## Rb<sub>6</sub>ZnS<sub>4</sub> in P6<sub>3</sub>mc, No. 186
r2SCAN+rVV10 shifted to the HSE06 gap results
ordinary-ray index of refraction at a wavelength of 589 nm: 2.00
refractive index along the c axis at 589 nm: 1.99